Simulation summary

orthorhombic Ba₁₁InSb₂As₇ (space group Iba2) / HSE06 / calculated bandgap energy 1.47 eV
tetragonal Sc₅Zr₂TiN₈ (space group I4/mmm), spin-orbit: if heavy / anisotropic Eliashberg theory in r2SCAN / superconducting transition temperature from anisotropic Eliashberg theory in r2SCAN, including any correction for spin-orbit coupling 1.5 K
T′-La₂CuO₄ / r2SCAN+U with the gap of HSE06, with independent particles / k_film(365 nm) 0.60 / film RI at 365 nm 2.49
rhombohedral HfV₂O₇ (space group R3̄) / r2SCAN+U+rVV10 / E_f -2.76 eV/atom
HgGa2SiP4 (space group I-42m), temperature: 300, grain: 50 / HSE06 / lattice thermal cond. κ_latt ∥ c (T = 300 K, HSE06, Boltzmann eq.) 13.01 W/(m·K) / ratio of polycrystalline to single-crystal lattice thermal conductivity for 50 nm grains at room temperature in HSE06 27 %
orthorhombic BaPb₄Te₅ (space group Immm) / r2SCAN / average volume per atom 36.8 Å3/atom
orthorhombic GeSeS (space group I2₁2₁2₁) / r2SCAN / elastic shear modulus 15 GPa / Young's modulus (Y) 36 GPa
monoclinic Tl₃PbNbO₅(010) surface (space group Cm) / r2SCAN / E_surf 0.42 J/m²
hexagonal BaS₂ (space group P6₃/mmc) / HSE06+D3 / magnetization M 0.00 μ_B/atom
3R-MoSeS (space group R3m), gap: G0W0, wavelength: 365, period: 100, width: 30, height: 150 / Meep, on r2SCAN with the gap of G₀W₀@r2SCAN / 365 nm extinction ratio as a wire-grid polarizer 45.8 dB / WGP transmittance at 365 nm 61 %
ScNiH3 (space group Cmcm) / r2SCAN (remark: the magnetic order is undecided) / magnetization M 0.14 μ_B/atom
monoclinic Sm₃VO₇ (space group C2/m), temperature: 300 / Boltzmann equation in PET-OMat, on a structure that the potential relaxed and DFT didn't / off-diagonal share of the lattice thermal conductivity at room temperature in an MLIP-based BTE calculation 36.39 % / 4-phonon scattering normalised by total scattering for heat-transporting modes at room temperature (phonon Boltzmann equation, MLFF) 8.7 % / MLIP-BTE mean free path Λ50 at 50% thermal conductivity accumulation at room temperature 26.5 nm / lattice thermal conductivity along the a axis at room temperature from the Boltzmann transport equation with a machine learning interatomic potential 1.72 W/(m·K) / lattice thermal conductivity along the b axis at room temperature from the Boltzmann transport equation with a machine-learning potential 1.17 W/(m·K) / c-axis lattice thermal conductivity at room temperature from the Boltzmann transport equation with a machine-learned potential 1.50 W/(m·K)